Formula & Space group & System & Functional & Result \\
\hline
tetragonal CaCdK$_{2}$P$_{2}$ & P-4m2, #115 & - & GGA-PBEsol & elastic constant C33 48.57 GPa; elastic constant C44 12.32 GPa; Poisson's ratio (Hill average) 0.258; longitudinal speed of sound in a polycrystal 4.270 km/s; transverse speed of sound in a polycrystal 2.440 km/s; elastic Debye temperature 269.1 K \\
rhombohedral AuBaSrZn & R3m, #160 & - & LDA & calculated band gap 0.0 eV \\
tetragonal CuPdTi$_{2}$ & P4/mmm, #123 & - & GGA-PBEsol & density of states within about 0.2 eV of the Fermi level 1.331 states/eV per atom; mean Fermi velocity 2.598 10⁵ m/s \\
chalcopyrite-type CuN$_{2}$P & - & -1.6% biaxial strain parallel to (110) & r2SCAN+D3(BJ) & volume 9 Å³ per atom \\
rhombohedral ordered Cd$_{0.2}$Hg$_{0.8}$Se$_{0.2}$Te$_{0.8}$ & R3m, #160 & +4.5% biaxial strain parallel to (11-20) & r²SCAN & volume 36 Å³ per atom \\
Al6PAs5 & C222 & - & r2SCAN+D3(BJ)-ATM & volume 22 Å³ per atom \\
tetragonal Ag$_{5}$Rh & P4/mmm, #123 & - & HSE & calculated band gap 0.0 eV \\
orthorhombic CdMg$_{2}$S$_{2}$Se & Cmc2$_{1}$, #36 & - & EV93 & mean electronic relative permittivity 4.357; long-wavelength refractive index (mean over directions) 2.087 \\